Computed values

crystal, space group, system, method, result
Ba8Ca, I4/mmm, "(110) facet, d_slab = 9.0 Å", HSE06, density of states within about 0.2 eV of the Fermi level 1.113 states/eV per atom
TiSe, -, "(11-20)-oriented slab, approximately 8 Å thick", PBEsol, density of states within about 0.2 eV of the Fermi level 0.826 states/eV per atom
La2ScAg, P4mm, "(110) facet, d_slab = 20.1 Å", MS-B86bl, density of states within about 0.2 eV of the Fermi level 1.288 states/eV per atom
PtTe5, Cmmm, -, r2SCAN+SOC, density of states within about 0.2 eV of the Fermi level 0.274 states/eV per atom
Co2Pd6Ni, Fmmm, -, PBEsol, density of states within about 0.2 eV of the Fermi level 1.013 states/eV per atom; spin polarisation near the Fermi level -66.12 %; largest spin moment on one atom 2.080 μB
RbK2PtO4, I-4m2, -, PBEsol, density of states within about 0.2 eV of the Fermi level 1.480 states/eV per atom; shear modulus (Hill average) 19.66 GPa; Young's modulus (Hill average) 50.23 GPa; elastic constant C11 94.50 GPa; elastic constant C12 40.07 GPa; elastic constant C13 18.14 GPa
RhB, P63/mmc, "(10-10) surface, 11.6 Å film", PBEsol, density of states within about 0.2 eV of the Fermi level 0.203 states/eV per atom
Ga2Sn2Bi, P4/mbm, "(100) facet, d_slab = 8.6 Å", LDA, density of states within about 0.2 eV of the Fermi level 0.462 states/eV per atom